Compound  Space group  Theory  Cell volume per atom [Å^3/atom]
LaAlTeO6  P-31c  r2SCAN+rVV10  12.8